Compound, Case, Method, Remark, Result
gaseous MoF4Cl2, name: dichlorotetrafluoromolybdenum, r2SCAN-D4//ωB97X-D3(BJ), not checked against measurements, IP_vert 11.99 eV; first adiabatic ionization energy 11.07 eV; vertical electron affinity (VEA) 3.67 eV; adiabatic electron affinity 4.08 eV; negative-ion vertical detachment energy 4.19 eV
gaseous HfCp(NMe2), name: (cyclopentadienyl)(dimethylamido)hafnium, B2GP-PLYP-D3(BJ)//ωB97X-D3(BJ), not checked against measurements, IP_vert 5.96 eV; adiabatic IP (cation undergoes rearrangement) 5.36 eV
gaseous CuCl(C2H4), name: chloro(ethylene)copper, ωB97M-V//ωB97X-D3(BJ), not checked against measurements, IP_vert 9.51 eV; vertical electron affinity (VEA) 0.12 eV; adiabatic electron affinity 0.49 eV; negative-ion vertical detachment energy 1.31 eV
gaseous LaH(OMe)2, name: hydridodimethoxolanthanum, B2GP-PLYP-D3(BJ)//ωB97X-D3(BJ), not checked against measurements, IP_vert 8.07 eV; adiabatic IP (cation undergoes rearrangement) 6.82 eV; vertical electron affinity (VEA) 0.44 eV; adiabatic electron affinity 0.51 eV; negative-ion vertical detachment energy 0.61 eV
gaseous AsCl2, name: arsenic dichloride, r2SCAN-D4//ωB97X-D3(BJ), not checked against measurements, IP_vert 8.75 eV; first adiabatic ionization energy 8.66 eV; vertical electron affinity (VEA) 1.38 eV
gaseous OsOF, name: fluorooxoosmium, PBE0-D3(BJ)//ωB97X-D3(BJ), not checked against measurements, IP_vert 9.50 eV; vertical electron affinity (VEA) 2.64 eV; adiabatic electron affinity 2.67 eV; negative-ion vertical detachment energy 2.73 eV
gaseous Ph, name: phenyl radical, B2GP-PLYP-D3(BJ)//ωB97X-D3(BJ), not checked against measurements, IP_vert 9.08 eV; vertical electron affinity (VEA) 0.61 eV; negative-ion vertical detachment energy 1.45 eV
gaseous Sn(OAc), name: (acetato)tin, CCSD(T)//ωB97X-D3(BJ), not checked against measurements, IP_vert 6.72 eV; first adiabatic ionization energy 6.58 eV; vertical electron affinity (VEA) 0.48 eV; adiabatic electron affinity EA_ad (anion undergoes rearrangement) 0.83 eV; VDE of the rearranged anion 1.46 eV
gaseous SiH2(NEtMe), name: (ethylmethylamido)dihydridosilicon, r2SCAN-D4//ωB97X-D3(BJ), not checked against measurements, IP_vert 6.98 eV; first adiabatic ionization energy 6.33 eV; vertical electron affinity (VEA) 0.23 eV; adiabatic electron affinity 0.97 eV; negative-ion vertical detachment energy 1.76 eV
gaseous GeCl3(SMe), name: trichloro(methanethiolato)germane, B2GP-PLYP-D3(BJ)//ωB97X-D3(BJ), not checked against measurements, IP_vert 9.79 eV; first adiabatic ionization energy 9.35 eV; vertical electron affinity (VEA) 0.31 eV; adiabatic electron affinity 1.55 eV; negative-ion vertical detachment energy 3.20 eV
gaseous AlCpH, name: (cyclopentadienyl)hydridoaluminium, r2SCAN-D4//ωB97X-D3(BJ), not checked against measurements, IP_vert 6.57 eV; first adiabatic ionization energy 5.48 eV; vertical electron affinity (VEA) 0.10 eV; adiabatic electron affinity EA_ad (anion undergoes rearrangement) 0.93 eV; VDE of the rearranged anion 1.80 eV
gaseous Pt(CO)2(SMe2), name: dicarbonyl(dimethyl sulfide)platinum, ωB97M-V//ωB97X-D3(BJ), not checked against measurements, IP_vert 8.10 eV; first adiabatic ionization energy 7.29 eV; vertical electron affinity (VEA) 0.17 eV; adiabatic electron affinity 0.32 eV; negative-ion vertical detachment energy 0.55 eV